Simulation summary

* trigonal Ni2Al3 (P-3m1), V_Al–I complex, lowest-energy Al site, I coordinated by 5 Ni and 6 Al: r²SCAN+rVV10 on rescaled r²SCAN geometries (remark: not checked against measurements; the lowest interstitial has a host atom off its site, which may take a high barrier to reach; in the undisturbed crystal it would dissolve less, bind to vacancies much more strongly and perhaps move faster; includes the vacancy's move to another kind of site) vacancy trapping energy of interstitial iodine neglecting zero-point energy (positive when trapping is favorable) 4.23 eV, energy released when the vacancy captures an interstitial I atom (positive if exothermic, with r²SCAN zero-point correction) 4.24 eV
* cubic RhAl (Pm-3m), V_Rh–I complex, I with 8 Al and 6 Rh neighbors: r²SCAN+rVV10 on rescaled r²SCAN geometries (remark: not checked against measurements; the small cell strains the interstitial, raising its energy) vacancy trapping energy of interstitial iodine neglecting zero-point energy (positive when trapping is favorable) 6.62 eV, energy released when the vacancy captures an interstitial I atom (positive if exothermic, with r²SCAN zero-point correction) 6.64 eV